Calculated properties

Calculations on As substituting for Te (10-fold site) in K5Te3 (P-1) (1 in 12) with PBE (remark: doubtful: the moment doesn't fit the electron count, so bands are partly filled on this k-mesh) yield a net magnetic moment of the simulation cell (spin only) of 2 μB and a largest single-site spin moment (m_max) of 1.117 μB.
Calculations on Bi substituting for Ti in HfTiO4 (I-4m2) (1 in 5) with PBE yield a net magnetic moment of the simulation cell (spin only) of 0.999 μB and a largest single-site spin moment (m_max) of 0.174 μB.
Calculations on Ag_Si in GeSiO₄ (Cmmm) (1 of 4 replaced) with mBJ yield a net magnetic moment of the simulation cell (spin only) of 1 μB and a largest single-site spin moment (m_max) of 0.384 μB.
Calculations on Sn_In (site 1 of 2) in Ga₃In₂N₅ (R3m) (x_Sn = 25%) with PBE+D3(BJ) (remark: doubtful) yield a net magnetic moment of the simulation cell (spin only) of 0.101 μB and a largest single-site spin moment (m_max) of 0.032 μB.